With PBE+D3(BJ), we obtain for wurtzite aluminum arsenide (space group P6₃mc, #186) a shear modulus (Hill average) of 39.77 GPa, a Young's modulus (Hill average) of 100.8 GPa, an elastic constant C11 of 131.0 GPa, an elastic constant C12 of 49.87 GPa and an elastic constant C13 of 34.35 GPa. Experiment gives AlAs (F-43m) a shear modulus of 42.4 GPa and a Young's modulus of 116 GPa.